According to r2SCAN, C substituting for P in rock-salt InP (Fm-3m) (1 in 16) (remark: doubtful: it includes the strain energy of another functional's geometry) has a substitutional energy of 3.3 eV.

According to PBEsol, Sb substituting for Nb (site 1 of 2) in NbSiC2 (P3m1) (1 in 8) has a substitutional energy of 3.2 eV.

At the PBEsol level, Cs(K) in K3B2Nb3O12 (P31m) (1 in every 6 substituted) shows a substitutional energy of 0.3 eV.

At the PBE level, La(Sr) in Sr2HfZrO6 (I4/m) (1 in every 8 substituted) shows a substitutional energy of 0.6 eV.

According to MACE-MPA-0 (machine-learned potential), C(N) (site 4 of 4) in Ge2HfN4 (Cc) (1 in every 16 substituted) has a substitutional energy of 1.7 eV.

According to PBE, I(S) in CdI2-type hafnium(IV) sulfide (-3% (0001) epitaxial strain, dopant fraction 1/18) (remark: doubtful: it includes the strain energy of another functional's geometry) has a substitutional energy of 1.0 eV.

At the PBEsol level, Ga(Si) (next to 4 Co, 2 Ni and 2 Si) in CoNiSi2 (Pmc21) (1 in every 16 substituted) shows a substitutional energy of 0.8 eV.

At the PET-OMat-S (machine-learned potential) level, Bi(As) (next to 4 Ga) in Ga2AlAs3 (P3m1) (1 in every 12 substituted) shows a substitutional energy of 1.2 eV.

According to PET-OMAD-S (machine-learned potential), Y(Zr) (site 1 of 2) in a sheet of HfZr2TaS8 (1 in every 4 substituted) has a substitutional energy of -0.5 eV.

According to LDA, I(S) (4-fold site) in KCu4S3 (P4/mmm) (1 in every 12 substituted) (remark: doubtful: it includes the strain energy of another functional's geometry) has a substitutional energy of 0.2 eV.

At the PBE level, Bi(Te) (site 1 of 4) in Cd5STe4 (Cm) (1 in every 12 substituted) shows a substitutional energy of 1.8 eV.

At the MACE-MPA-0 (machine-learned potential) level, Si(Ga) in In2GaTe2Se (P3m1) (1 in every 4 substituted) shows a substitutional energy of 1.0 eV.